Computed values

| Formula | Space group | Case | Method | Result | expt. |
|---|---|---|---|---|---|
| Li6CuH8 | Fm-3m | - | r2SCAN meta-GGA | formation energy -0.3 eV/atom | - |
| half-Heusler LiCdSb | - | - | r2SCAN meta-GGA | shear modulus 26 GPa; Young's modulus 64 GPa | - |
| Cu2Ga2SeS3 | C2 | - | r2SCAN meta-GGA | shear modulus 37 GPa; Young's modulus 97 GPa | - |
| TeS₂ | R3̄m | - | HSE06+D3 | electronic permittivity 14.42; lowest optical vibration at Γ -68 cm⁻¹; highest vibration at Γ, with the longitudinal shift 319 cm⁻¹ | - |
| Cs2PbSi | Ibca | - | HSE06 hybrid DFT | volume 44 Å³/atom | - |
| Li₂BaGa₂O₂N₂ | P4₂/m | - | HSE06 hybrid DFT | calculated least direct gap 3.88 eV | - |
| Tl₂Ca₂O₅ (1 3 2) | Cmc2₁ | - | r2SCAN meta-GGA | surface energy 0.9 J/m2 | - |
| NaBiO₂ | C2/c | - | r2SCAN+rVV10 | formation energy -1.5 eV/atom | - |
| tetragonal Mo₅Si₃ (3 1 0) | I4/mcm | - | r2SCAN meta-GGA | surface energy 2.7 J/m2 | - |
| CsKSb | R-3m | - | a fit to the RPA's screening (on r2SCAN's bands) | inverse range of the screening 1.03 Å⁻¹ | - |
| α-AlF₃ | R3̄c | temperature: 300 | Boltzmann equation in PBEsol | mean lattice thermal conductivity at 300 K by the Boltzmann equation in PBEsol 16.74 W/(m K); lattice thermal conductivity in its worst direction at 300 K by the Boltzmann equation in PBEsol 15.24 W/(m K); ratio of the best direction's lattice thermal conductivity to the worst's at 300 K by the Boltzmann equation in PBEsol 1.29; mean width of the phonons, as a share of their frequency, at 300 K by the Boltzmann equation in PBEsol 1.29 %; share of the lattice thermal conductivity that is tunnelling between modes at 300 K by the Boltzmann equation in PBEsol 3.53 % | AlF3 (phase not stated): thermal conductivity 0.31 W/(m K) (cross-plane, 0.194-0.544 um film on sapphire) |
| Rh2O3(II)-type Al₂O₃ | - | - | DD-RSH-CAM | calculated excess of the least direct gap over the band gap by DD-RSH-CAM 0.00 eV | - |